Calculated properties

r2SCAN+rVV10 gives HfCl4 adsorbed on a full inhibitor layer of imidazole (bound by imidazole → C3H3N2* + ½ H2; 4.4 per nm²) on bare Ru(0001) (1.57 nm² cell) a smallest separation between an Hf atom of the molecule and an N atom of an inhibitor of 2.22 Å, a precursor Hf height above the top non-hydrogen atom of the undisturbed layer of 1.4 Å and a total Bader charge of the adsorbed molecule of -0.11 e.
r2SCAN+rVV10 predicts that HfCl4 adsorbed on a full inhibitor layer of aniline (bound by aniline → C6H6N* + ½ H2; 3.4 per nm²) on clean tungsten-terminated WC(0001) (simulation cell cross-section 0.88 nm²) (remark: the layer has a lower form) has a smallest separation between an Hf atom of the molecule and an N atom of an inhibitor of 2.42 Å, a precursor Hf height above the top non-hydrogen atom of the undisturbed layer of 2.0 Å and a total Bader charge of the adsorbed molecule of -0.09 e.
r2SCAN+rVV10 predicts that HfCl4 adsorbed on a full inhibitor layer of aniline (bound by aniline → C6H6N* + ½ H2; 3.0 per nm²) on bare Rh(111) surface (simulation cell cross-section 0.99 nm²) (remark: r2SCAN+rVV10's magnetism here may be an artefact) has a smallest separation between an Hf atom of the molecule and an N atom of an inhibitor of 2.31 Å, a precursor Hf height above the top non-hydrogen atom of the undisturbed layer of 0.0 Å and a total Bader charge of the adsorbed molecule of -0.11 e.